DFT results

When the (11-20) face of rhombohedral ordered SnS0.5Se0.5 in R-3m (film thickness 8.3 Å) is calculated with HSE06@PBE, the computed smallest direct gap is 1.299 eV.